Calculated properties

| Crystal | System | Functional | Remark | Mean absolute ⁶⁷Zn quadrupolar coupling constant C_Q over all sites [MHz] | Average absolute nuclear quadrupole coupling constant (C_Q) of ⁶⁷Zn for the 22 sites with 4-fold oxygen coordination [MHz] |
|---|---|---|---|---|---|
| melt-quenched amorphous InGaZnO4 (quench rate 3 K/ps) | 24 Zn atoms, defect-free quenched configuration #4 | r2SCAN meta-GGA | such values missed their lab check; a learned potential made the glass | 22.1 | 22.6 |